compound  system  method  remark  result
α-cristobalite SiO2(101) with 4.9 single silanols per nm²  band of the Si-Cl stretch of Cl bonded to Si (one mode per cell) at the reacting site after the step O-H* + SiMe3Cl → O-SiMe2Cl* + CH4, 1.6 nm² cell  r2SCAN+rVV10  the product may have lower forms; less sure, as it couples to atoms that were held  weight of the assigned motion in the band 79 %
clean GaN(10-10)  F atom (bonded to Mo; F-Mo 1.82 Å; one of 2 alike) of intact adsorbed MoF6, surface coverage 1.01 nm⁻²  r2SCAN on r2SCAN+rVV10 geometries  less sure, as electrons probably drifted into a level that the hole pulls down  Bader charge on F in the core-hole state, including the charge of the hole 0.05 e; ΔN_Bader of the adsorbate (core-hole state minus ground state, overestimates charge transfer) 0.44
thulium-doped Hf0.5Zr0.5O2, antipolar orthorhombic phase (Pbca), 6.25% of cation sites doped, 1.56% of oxygen sites vacant as compensation  stress-free, Hf15Zr15Tm2O63 SQS supercell, one configuration  DFT (LDA)  not checked against measurements  shortest lattice parameter of the pseudocubic cell 4.981 Å; intermediate axis length of the pseudocubic unit cell 5.041 Å; longest pseudocubic lattice parameter 5.202 Å
hydroxylated monoclinic HfO2(-111), with 2.3 terminal OH and 2.3 bridging OH per nm²  B atom (bonded to 3 H, and to O of the surface) of intact adsorbed BH3, coverage 0.76 per nm²  HSE06 ΔSCF on r2SCAN+rVV10 geometries  its lab check passed, but had no case like this  B 1s binding energy (referenced to the vacuum level of the adsorbate-free surface, calibrated to one measured line) 194.50 eV
interstitial H near the interface of GeO2 on Ge(001)  0.3 Å into the amorphous GeO2 from interface 2, bonded to 1 O at charge +1, bonded to 1 O at charge -1  TASK  one site in one model; shallow levels aren't counted; includes a wider rearrangement of the stack; the H stays a proton, with its electrons on the stack's own atoms  charge state of lowest formation energy with E_F at the germanium valence band edge 1 e; stable charge q with the Fermi energy at the bottom of the Ge conduction band -1 e
MoO2Br2 + HCOOH → MoO(HCOO)(OH)Br2 (addition, gas phase)  -  ωB97X-D3(BJ)  -  ΔS‡(298 K, 1 bar) relative to separated reactants on the singlet surface -182.4 J/(mol K); ΔZPVE from the separated reactants to the singlet TS 1.5 kJ/mol
ReCl5···CH3OH precursor complex on the gas-phase protolysis pathway to Re(CH3O)Cl4 + HCl  on the triplet surface  r2SCAN-D4//ωB97X-D3(BJ) (ωB97X-V for some structures)  not checked against measurements; strong spin-orbit coupling is left out  298 K enthalpy referenced to the isolated reactants -73.2 kJ/mol
Mo at the Ir(111)/TaN(0001) coincidence interface with Ta-terminated WC-type TaN  one solute per 1.02 nm² of interface, lattice-matched at 16:13 surface cells with a 13.9° twist, mismatch strain of 2.7% and 2.7% taken up by TaN  DFT (r2SCAN)  this method missed its lab check; an idealized interface, with no sites tried inside the TaN; the host has moments that may be an artifact; the conductor would break within itself first  solute-induced change in the work of separation per solute atom in the Rice-Wang model, solute on the Ir side after fracture (negative = embrittling) -0.38 eV; ΔW_sep (solute on the Ir fracture surface) -0.06 J m⁻²